Compound; Symmetry; Functional; Formation energy [eV/atom]; experimental value
Li(NH3)Cl; P21; r2SCAN+rVV10; -0.98; Li(NH3)Cl (phase not stated): formation enthalpy -121.1 kcal/mol (single crystal)
PtSiS; P2₁/c, #14; r²SCAN; -0.81; -